DFT results

* Mg3Ti3CdC2 (R3m), (0001) surface: PET-MAD, on a structure that it relaxed and DFT didn't adsorption energy of Cl by a learned potential, which relaxed the structure -1.81 eV, adsorption energy of OH by a learned potential, which relaxed the structure -1.73 eV, adsorption energy of Cl less that of OH by a learned potential, which relaxed the structure -0.08 eV